substitutional nitrogen (N_O) with additional hydrogen near the a-HfO2/a-InGaZn4O7 heterointerface, 6.7 Å into the amorphous InGaZn4O7 from interface 1; r²SCAN (remark: one site in one model; includes a wider rearrangement of the stack; not checked against measurements); binding energy of H relative to interstitial H at 5.8 Å into the amorphous InGaZn4O7, positive for bound, EF at the a-InGaZn4O7 midgap 0.89 eV